Simulation summary

1. tetragonal PdBaSi3 in #107: HISS+SOC atomic volume 19.5 Å³ per atom
2. tetragonal Ni2Ta3 in #139: HSE06 formation energy per atom -0.17 eV/atom